Formula	Space group	System	Theory	Remark	Result	lab value
orthorhombic Ag2 Cd1 (010) surface	Immm, No. 71	8.3 Å slab	PET-OMat-S (machine-learned potential)	-	γ_surf 0.76 J/m^2	-
rhombohedral Cs1 H6 K1 O6 Sn1	R3, No. 146	-	DFT-PBE	-	static dielectric constant κ 7.6	-
tetragonal La1 O1 Sb1 Zn1 (100) surface	P4/nmm, No. 129	6.3 Å slab	DFT-r2SCAN	-	γ_surf 0.79 J/m^2	-
CuPt-ordered GaAlAs2	R3m	(11-20) surface, 4.1 Å film	MS2	-	calculated energy band gap 1.99 eV	-
monoclinic Hf1 Si8 Ti2 Zr1	Cm, No. 8	-	DFT-PBE	doubtful: it includes the strain energy of another functional's geometry	excess enthalpy over a mechanical mixture of Amm2 HfTiSi4 and Amm2 ZrTiSi4 -0.224 meV/atom	-
monoclinic Ge2 Se1 Te1 (010) surface	Cm, No. 8	10.1 Å slab	DFT-PBEsol	-	electron affinity 4.26 eV	-
monoclinic S6 Se1 Sn4 Te1	Cm, No. 8	-	PET-OMAD-S (machine-learned potential)	-	VRH shear modulus G 24.48 GPa; VRH Young's modulus 60.37 GPa; highest zone-center phonon frequency of the computed cell 297.2 cm^-1; excess enthalpy over a mechanical mixture of Ima2 Sn2S3Se and Ima2 Sn2S3Te 0.596 meV/atom; isotropic Poisson ratio (VRH) 0.233; longitudinal acoustic velocity (polycrystalline average) 3.764 km s⁻¹	-
FeSi-type MnSi	-	neutral missing Mn atom, supercell size: 32 atoms, chemical potential limit: Mn-rich	DFT-PBEsol	-	defect formation energy 1.87 eV	-
monoclinic As1 Ir2 S2 Sb1 (001) surface	P21, No. 4	5.9 Å slab	HSE06@PBE	-	valence band maximum below the vacuum level 5.36 eV	-
trigonal Ge3 Si7 Sn2	P3m1, No. 156	P at the Si position (site 6 of 7), 4.76% P-doped	LAK	-	DOS within ~0.4 eV of E_F 0.116 states/eV per atom	-
tetragonal Cd1 Te2 Zn1	P-4m2, No. 115	-	DFT-PBE	-	calculated max. energy gap near E_F 0.925 eV; calculated E_LUMO − E_HOMO 0.925 eV	-
hexagonal Li3Sb (0001) surface	P63/mmc, No. 194	16.7 Å slab	PBE0@PBE	-	calculated energy band gap 1.85 eV	Li3Sb (hexagonal, P63/mmc): band gap = 1.0 eV (n-type)
A15 Nb3Al	Pm-3n, No. 223	Mg at the Al position, 25% Mg-doped	DFT-r2SCAN	-	a-axis length 5.204 Å; mean distance between the dopant and its 12 nearest neighbours 2.965 Å; volume change per atom 1.389 %	-
rhombohedral Pb1 S1 Sn1 Te1 (11-20) surface	R3m, No. 160	4.3 Å slab	PW91	-	calculated energy band gap 1.21 eV	-
Mn1 P1 S2 Se1	-	two-dimensional crystal	DFT-PBEsol	not the ground state	largest single-site spin moment (m_max) 3.968 μ_B	-
rhombohedral Cd2 Pb3 S3 Te2 (11-20) surface	R3m, No. 160	4.2 Å slab	PET-OMAD-S (machine-learned potential)	-	γ_surf 0.18 J/m^2	-